According to r²SCAN+rVV10, a freestanding (001)-oriented tetragonal Hf0.5Zr0.5O2 (P42/nmc) thin film with a thickness of 2 cation layers (orientation given in the axes of a 3.6 × 3.6 × 5.2 Å cell, Hf planes alternating with Zr planes, 2 H2O per surface, in-plane cell area 26 Å²) (remark: not checked against measurements; it may have no barrier to the lower form; only metastable) has an energy measured from the monoclinic (P21/c) bulk and a reservoir of free H2O at 0 K of 93.5 meV per cation and a ΔE above the lowest-energy configuration found for the same film of 158 meV per cation. At the one-shot HSE06 on r²SCAN+rVV10 orbitals and geometries level, a free-standing (201) film of 8 cation layers cut from antipolar orthorhombic (Pbca) ZrO2 (indexed on a 10.1 × 5.3 × 5.1 Å cell, with 6 H2O taken up on each face per 75 Å² cell) (remark: not checked against measurements) shows an energy measured from the monoclinic (P21/c) bulk and a reservoir of free H2O at 0 K of 38.6 meV per cation and a parent bulk phase energy with the monoclinic (P21/c) bulk set to zero of 54.5 meV per cation.